DFT results

layer of atomic O on the stepped Ir(211) surface, 9.6 × 10¹⁴ O atoms/cm² | rev-vdW-DF2 (remark: this method missed its lab check on pure metals) | mean adsorption energy per O atom (O taken from gaseous H2O minus H2, negative if exothermic): 0.63 eV
layer of atomic O on the Al/Sc-terminated Al3Sc(111) surface, 10.3 × 10¹⁴ O atoms/cm² | rev-vdW-DF2 (remark: this method missed its lab check on pure metals; the layer reconstructs the surface, and other reconstructions may be lower) | mean adsorption energy per O atom (O taken from gaseous H2O minus H2, negative if exothermic): -2.30 eV
layer of atomic O on the Ni-terminated δ-Ni2Si(100) surface, axes b < a < c, 9.6 O atoms/nm² | RPBE on rescaled rev-vdW-DF2 geometries (remark: the same calculation in rev-vdW-DF2 missed its lab check on pure metals; the clean slab may be magnetic; metastable, as a structure with another adatom moved lies lower) | mean adsorption energy per O atom (O taken from gaseous H2O minus H2, negative if exothermic): 0.45 eV
a layer of atomic O on the Si-terminated CoSi2(111) surface, 10.1 O atoms/nm² | BEEF-vdW on rescaled rev-vdW-DF2 geometries (remark: the same calculation in rev-vdW-DF2 missed its lab check on pure metals; the thin clean slab is slightly more stable with its upper planes slid; the layer reconstructs the surface, and other reconstructions may be lower; metastable, as a structure with a displaced host atom lies lower) | mean adsorption energy per O atom (O taken from gaseous H2O minus H2, negative if exothermic): -0.63 eV